DFT results

1. Ca2BiI (R-3m): a learned potential, harmonic, on a structure that the potential relaxed and DFT didn't lowest Γ-point optical phonon frequency from a machine-learned potential (negative if imaginary) 44 cm⁻¹, maximum phonon frequency at Γ from a machine-learned interatomic potential (no NAC) 203 cm⁻¹, lowest cell-doubling zone-boundary phonon frequency (MLIP, imaginary modes shown as negative) 28 cm⁻¹, imaginary soft-mode frequency from an ML potential (most negative value, 0 if none) 0 cm⁻¹, phonon ω_max (MLIP) 213 cm⁻¹, mean phonon frequency ⟨ω⟩ (MLIP) 107 cm⁻¹
2. Hf2Ta5Ga (P4/mmm): PET-OMat, harmonic, on a structure that the potential relaxed and DFT didn't lowest Γ-point optical phonon frequency from a machine-learned potential (negative if imaginary) 50 cm⁻¹, maximum phonon frequency at Γ from a machine-learned interatomic potential (no NAC) 167 cm⁻¹, lowest cell-doubling zone-boundary phonon frequency (MLIP, imaginary modes shown as negative) 23 cm⁻¹, imaginary soft-mode frequency from an ML potential (most negative value, 0 if none) 0 cm⁻¹, phonon ω_max (MLIP) 199 cm⁻¹, mean phonon frequency ⟨ω⟩ (MLIP) 113 cm⁻¹
3. AuAlGeSe4 (Pc), element: Au: a learned potential, harmonic, on a structure that the potential relaxed and DFT didn't lowest Γ-point optical phonon frequency from a machine-learned potential (negative if imaginary) 17 cm⁻¹, maximum phonon frequency at Γ from a machine-learned interatomic potential (no NAC) 376 cm⁻¹, lowest cell-doubling zone-boundary phonon frequency (MLIP, imaginary modes shown as negative) 13 cm⁻¹, imaginary soft-mode frequency from an ML potential (most negative value, 0 if none) 0 cm⁻¹, phonon ω_max (MLIP) 394 cm⁻¹, mean phonon frequency ⟨ω⟩ (MLIP) 171 cm⁻¹
4. NaPdH (P4/mmm): PET-OMAD, harmonic (on a structure that the potential relaxed and DFT didn't) lowest Γ-point optical phonon frequency from a machine-learned potential (negative if imaginary) 169 cm⁻¹, maximum phonon frequency at Γ from a machine-learned interatomic potential (no NAC) 1691 cm⁻¹, lowest cell-doubling zone-boundary phonon frequency (MLIP, imaginary modes shown as negative) 34 cm⁻¹, imaginary soft-mode frequency from an ML potential (most negative value, 0 if none) 0 cm⁻¹, phonon ω_max (MLIP) 1927 cm⁻¹, mean phonon frequency ⟨ω⟩ (MLIP) 405 cm⁻¹
5. HfRuH3 (Cmcm), element: H: PET-OMat, harmonic (on a structure that the potential relaxed and DFT didn't) lowest Γ-point optical phonon frequency from a machine-learned potential (negative if imaginary) 83 cm⁻¹, maximum phonon frequency at Γ from a machine-learned interatomic potential (no NAC) 1705 cm⁻¹, lowest cell-doubling zone-boundary phonon frequency (MLIP, imaginary modes shown as negative) 63 cm⁻¹, imaginary soft-mode frequency from an ML potential (most negative value, 0 if none) 0 cm⁻¹, phonon ω_max (MLIP) 1733 cm⁻¹, mean phonon frequency ⟨ω⟩ (MLIP) 710 cm⁻¹
6. Cs2PtO (P4/mbm): PET-MAD, harmonic (on a structure that the potential relaxed and DFT didn't) lowest Γ-point optical phonon frequency from a machine-learned potential (negative if imaginary) 33 cm⁻¹, maximum phonon frequency at Γ from a machine-learned interatomic potential (no NAC) 560 cm⁻¹, lowest cell-doubling zone-boundary phonon frequency (MLIP, imaginary modes shown as negative) -32 cm⁻¹, imaginary soft-mode frequency from an ML potential (most negative value, 0 if none) -32 cm⁻¹, phonon ω_max (MLIP) 651 cm⁻¹
7. SnGeRu2Se2 (Pm), element: Sn: a learned potential, harmonic, on a structure that the potential relaxed and DFT didn't lowest Γ-point optical phonon frequency from a machine-learned potential (negative if imaginary) 92 cm⁻¹, maximum phonon frequency at Γ from a machine-learned interatomic potential (no NAC) 305 cm⁻¹, lowest cell-doubling zone-boundary phonon frequency (MLIP, imaginary modes shown as negative) 61 cm⁻¹, imaginary soft-mode frequency from an ML potential (most negative value, 0 if none) 0 cm⁻¹, phonon ω_max (MLIP) 319 cm⁻¹, mean phonon frequency ⟨ω⟩ (MLIP) 191 cm⁻¹
8. TiAl3-type Pd3Tl (I4/mmm): a learned potential, harmonic, on a structure that the potential relaxed and DFT didn't lowest Γ-point optical phonon frequency from a machine-learned potential (negative if imaginary) 122 cm⁻¹, maximum phonon frequency at Γ from a machine-learned interatomic potential (no NAC) 200 cm⁻¹, lowest cell-doubling zone-boundary phonon frequency (MLIP, imaginary modes shown as negative) 56 cm⁻¹, imaginary soft-mode frequency from an ML potential (most negative value, 0 if none) 0 cm⁻¹, phonon ω_max (MLIP) 203 cm⁻¹, mean phonon frequency ⟨ω⟩ (MLIP) 126 cm⁻¹
9. Ba3Ga3AlAs2O14 (P321): a learned potential, harmonic, on a structure that the potential relaxed and DFT didn't lowest Γ-point optical phonon frequency from a machine-learned potential (negative if imaginary) -35 cm⁻¹, maximum phonon frequency at Γ from a machine-learned interatomic potential (no NAC) 894 cm⁻¹, lowest cell-doubling zone-boundary phonon frequency (MLIP, imaginary modes shown as negative) -55 cm⁻¹, imaginary soft-mode frequency from an ML potential (most negative value, 0 if none) -55 cm⁻¹, phonon ω_max (MLIP) 935 cm⁻¹
10. NaBaTeF (P4/nmm), element: Na: a learned potential, harmonic, on a structure that the potential relaxed and DFT didn't lowest Γ-point optical phonon frequency from a machine-learned potential (negative if imaginary) 66 cm⁻¹, maximum phonon frequency at Γ from a machine-learned interatomic potential (no NAC) 273 cm⁻¹, lowest cell-doubling zone-boundary phonon frequency (MLIP, imaginary modes shown as negative) 32 cm⁻¹, imaginary soft-mode frequency from an ML potential (most negative value, 0 if none) 0 cm⁻¹, phonon ω_max (MLIP) 312 cm⁻¹, mean phonon frequency ⟨ω⟩ (MLIP) 141 cm⁻¹
11. ScRh4Be6 (P-6m2): a learned potential, harmonic, on a structure that the potential relaxed and DFT didn't lowest Γ-point optical phonon frequency from a machine-learned potential (negative if imaginary) -180 cm⁻¹, maximum phonon frequency at Γ from a machine-learned interatomic potential (no NAC) 609 cm⁻¹, lowest cell-doubling zone-boundary phonon frequency (MLIP, imaginary modes shown as negative) -146 cm⁻¹, imaginary soft-mode frequency from an ML potential (most negative value, 0 if none) -180 cm⁻¹, phonon ω_max (MLIP) 609 cm⁻¹
12. LaPd2Pt2Au (Cmmm), element: La: PET-MAD, harmonic (on a structure that the potential relaxed and DFT didn't) lowest Γ-point optical phonon frequency from a machine-learned potential (negative if imaginary) 35 cm⁻¹, maximum phonon frequency at Γ from a machine-learned interatomic potential (no NAC) 238 cm⁻¹, lowest cell-doubling zone-boundary phonon frequency (MLIP, imaginary modes shown as negative) 11 cm⁻¹, imaginary soft-mode frequency from an ML potential (most negative value, 0 if none) 0 cm⁻¹, phonon ω_max (MLIP) 248 cm⁻¹, mean phonon frequency ⟨ω⟩ (MLIP) 106 cm⁻¹